Simulation summary

Formula & Case & Theory & E$_{vac}$ − E$_{F}$ [eV] & lab value \\
\hline
palladosilicide (Pd$_{2}$Si) & (10$\bar{1}$0) slab, 11.2 Å film & DFT (PBE) & 4.59 & Pd2Si (P-62m): work function = 5.1 eV (approximate mid-value of reported values) \\